Simulation summary

gaseous Zr(iPr)(OMe)3⁻, doublet, anion of: isopropyltrimethoxozirconium by ωB97X-D3(BJ) (remark: the ion is at best metastable) → maximum O-Zr-O angle 158 °